First-principles data

At the PBE0@PBE level, a Pb3S2Se(1 1 0) slab (space group #139) (11.9 Å thin film) shows a VBM depth below vacuum of 4.99 eV.
According to DFT-LDA, the (0001) surface of corundum-type In2O3 (space group R-3c) (4.9 Å film) has a VBM depth below vacuum of 6.01 eV. When In2O3 (Ia-3) is measured, the ionisation energy is 8.15 eV.
At the r2SCAN meta-GGA level, an YSc3InN5(0 1 0) slab (space group #44) (9.2 Å thin film) shows a VBM depth below vacuum of 3.88 eV.
At the rVV10 level, an aluminium antimonide(1 1 0) slab (space group #216) (11.0 Å thin film) shows a VBM depth below vacuum of 4.91 eV. In the lab, it shows an ionisation energy of 5.22 eV (single crystal, (110) face, 2e+17 carriers per cm³, 300 K, p-type, photoemission threshold).
According to HSE06 hybrid DFT, the (001) surface of Si (space group Ia-3) (10.0 Å film, hydrogen-capped) has a VBM depth below vacuum of 4.62 eV.
At the DFT (PBE) level, a (001) film of LiBr (about 14 Å thick, with Na for the outermost Li) shows a VBM depth below vacuum of 5.96 eV.
According to DFT-LDA, a Na3As-type trisodium phosphide(0001) slab (8.8 Å thin film) has a VBM depth below vacuum of 2.45 eV.
At the DFT-LDA level, the (001) surface of ScAlO3 (space group C2/m) (6.4 Å film) shows a VBM depth below vacuum of 6.66 eV.
According to PBE+D3, an ordered Cd0.5Hg0.5S0.5Se0.5(11-20) slab (space group #160) (4.3 Å thin film) has a VBM depth below vacuum of 5.53 eV.
At the HSEsol level, a (001) surface slab of ytterbium(II) telluride (thickness ≈ 12 Å) shows a VBM depth below vacuum of 4.32 eV.
According to r2SCAN meta-GGA, a Pb3SSeTe(1 1 0) slab (space group #107) (9.3 Å thin film) has a VBM depth below vacuum of 4.46 eV.
At the HSE06@PBE level, a rutile hafnium(IV) oxide(0 0 1) slab (6.4 Å thin film) shows a VBM depth below vacuum of 7.71 eV.
At the DFT (PBEsol) level, a Ga2NAs(1 0 0) slab (space group #31) (5.4 Å thin film) shows a VBM depth below vacuum of 5.24 eV.
According to DFT (PBE), the (100) surface of LaYV2O8 (space group I-4m2) (7.3 Å film) has a VBM depth below vacuum of 7.15 eV.
According to DFT-LDA, a chalcopyrite silver indium ditelluride(1 1 0) slab (6.7 Å thin film) has a VBM depth below vacuum of 5.37 eV.
According to r2SCAN+rVV10, a sheet of GeSb2Te4 (space group R3m) (2 layers) (remark: doubtful) has a VBM depth below vacuum of 4.22 eV.